1. hafnium copper silicide (HfCuSi<sub>2</sub>) (P4/nmm), (100)-oriented surface, thickness t = 3.7 Å: DFT-HSE06 calculated band gap 0.00 eV
2. Sr<sub>2</sub>Ni intermetallic (P-1): HSE12s+SOC calculated band gap 0.00 eV
3. VRhAs (Pnma): PBEsol+DMFT calculated band gap 0.00 eV
4. ZrAuAl<sub>2</sub> intermetallic (Cmcm): DFT-HSE06 calculated band gap 0.00 eV
5. francium thallium iodide (Fr<sub>2</sub>Tl<sub>3</sub>I<sub>5</sub>) (C2/m): r²SCAN+D3(BJ)-ATM calculated band gap 3.05 eV
6. Pt<sub>7</sub>Pd<sub>2</sub> intermetallic (P-31m), (0001)-oriented surface, thickness t = 6.8 Å: DFT-HSE06 calculated band gap 0.00 eV
7. InSiTe<sub>3</sub> (C2/m), two-dimensional (2D) nanosheet, 1 ML: HISS calculated band gap 1.67 eV
8. cesium selenide (Cs<sub>2</sub>Se) (Fdd2), (010)-oriented surface, thickness t = 4.8 Å: DFT-HSE06 calculated band gap 2.19 eV
9. V<sub>5</sub>Pd intermetallic (C2/m), (100)-oriented surface, thickness t = 17.7 Å: DFT-r2SCAN calculated band gap 0.00 eV
10. MgCd<sub>2</sub>SSe<sub>2</sub> (Cmc2<sub>1</sub>): DFT-HSE06 calculated band gap 2.40 eV
11. W<sub>2</sub>Mo<sub>2</sub>Co intermetallic (Cm), (010)-oriented surface, thickness t = 6.3 Å: DFT-PBEsol calculated band gap 0.00 eV
12. manganese iron boride (MnFeB<sub>2</sub>) (Pmc2<sub>1</sub>): DFT-r2SCAN calculated band gap 0.00 eV